compound, symmetry, case, functional, remark, result
tetragonal SnSi₂, I4̄m2, +1.6% biaxial strain in the (110) plane, DFT (PBEsol), -, strain energy 4.507 meV atom⁻¹; ⟨σ∥⟩ (tension positive) 1.821 GPa
tetragonal EuCo₂Si₂, I4/mmm, -2% biaxial strain in the (001) plane, LDA (VWN), doubtful, density of states within about 0.2 eV of the Fermi energy 0.855 states/eV per atom; degree of spin polarisation around EF 44.22 %
Sr2HfZrO6, Amm2, -, DFT (PBEsol), -, density ρ 6.449 g/cm3; mean NN distance 2.146 Å; cell length a 8.208 Å; lattice parameter b 5.801 Å; lattice parameter c 5.851 Å; Zr-site bond length averaged over the 4 nearest neighbours 2.045 Å
BaCaF4, P4/mmm, -, DFT (PBE), -, lowest zone-center optical phonon frequency (negative if imaginary) 122.6 1/cm; average ε∞ 2.323; long-wavelength refractive index n∞ averaged over polarisation directions 1.524; birefringence n∥ − n⊥ relative to the optic axis 0.009
GaSe, -, sheet, DFT (r2SCAN), without LO-TO splitting, highest Γ-point phonon frequency 308 1/cm
trigonal Fe₂Co₃Ni, P3m1, -, DFT (PBE), -, magnetization M 1.8 Bohr magnetons per atom
monoclinic ordered Ge₀.₈₇₅Si₀.₁₂₅, C2/m, "+1% biaxial strain in the (001) plane, other dimensions held", DFT (PBEsol), doubtful: the gap is so narrow that the bands may be crossed or inverted, calculated bandgap 0.1 eV
hexagonal SiGa, P6₃mc, at 2 GPa, MS2, -, density of states within about 0.2 eV of the Fermi energy 0.360 states/eV per atom; Fermi velocity averaged over the Fermi surface 9.589 10⁵ m/s
monoclinic Ga₃PAsSb, Cm, -, PBE+D3(BJ), -, volume per atom 24 Å^3/atom
tetragonal ordered Ge₀.₁₂₅Si₀.₈₇₅, P4̄m2, -1% biaxial strain in the (001) plane, PET-MAD-S 1.6 (machine-learned potential), -, strain energy 1.917 meV atom⁻¹; ⟨σ∥⟩ (tension positive) -1.518 GPa
tetragonal Pb₂AlNbO₆, P4/mmm, -, DFT (PBE), -, formation enthalpy -2.1 eV/atom
orthorhombic AuCuSn₂, Pnnm, "+3% biaxial strain in the (100) plane, other dimensions held", PBE+D3(BJ), -, density of states within about 0.2 eV of the Fermi energy 0.350 states/eV per atom; strain energy 21.53 meV atom⁻¹; ⟨σ∥⟩ (tension positive) 5.004 GPa
tetragonal HfNbRu₂Mo₄, P4/mmm, -, AM05, doubtful: it includes the strain energy of another functional's geometry, formation enthalpy 0.1 eV/atom
tetragonal ordered In₀.₂₅Ga₀.₂₅Al₀.₅Sb, P4̄m2, -, DFT (PBE), doubtful: the gap is so narrow that the bands may be inverted, electron effective mass m* 0.02 mₑ
germanium(IV) selenide, -, "freestanding sheet, on the lattice of TiSe2", DFT (PBE), doubtful, density of states within about 0.2 eV of the Fermi energy 0.341 states/eV per atom
rhombohedral ordered In₀.₅Ga₀.₅P₀.₅Sb₀.₅, R3m, -1.5% biaxial strain in the (0001) plane, MACE-MPA-0 (machine-learned potential), without LO-TO splitting, highest Γ-point phonon frequency 323 1/cm
monoclinic HfTi₅C₃N₃, Pm, -, DFT (PBE), -, cell length a 5.332 Å; lattice parameter b 3.076 Å; lattice parameter c 7.528 Å; density ρ 6.670 g/cm3; mean NN distance 2.141 Å; angle between the a and c axes of the conventional cell 90.12 °
hexagonal HfMn₆Sn₆, P6/mmm, -1.5% biaxial strain in the (0001) plane, PET-OMat-S (machine-learned potential), -, strain energy 5.859 meV atom⁻¹; ⟨σ∥⟩ (tension positive) -3.672 GPa
monoclinic AlB₄N₅, Cm, -, mBJ, -, electron effective mass m* 1.04 mₑ
tetragonal ordered Na₀.₅Li₀.₅BO₂, I4̄, at 4.5 GPa, GLLB-SC, -, calculated bandgap 11.2 eV
tetragonal ordered Hf₀.₅Ti₀.₅S₂, P4̄m2, -, revPBE, -, volume per atom 20 Å^3/atom
cubic LiAg₃Cl₄, P4̄3m, -3% biaxial strain in the (001) plane, DFT (PBE), -, calculated bandgap 1.9 eV
IrRuCl₆, -, "freestanding sheet, +2% uniaxial strain along a shortest lattice vector", DFT (PBEsol), -, mean NN distance 2.335 Å; vertical height h between the lowest and highest atoms 2.609 Å; distance from iridium to the closest atom in its first coordination shell 2.334 Å; maximum first-shell bond length around iridium 2.337 Å; in-plane lateral strain -0.841 %
trigonal LaGd₃O₆, P3m1, -, DFT (PBE), -, magnetization M 2.1 Bohr magnetons per atom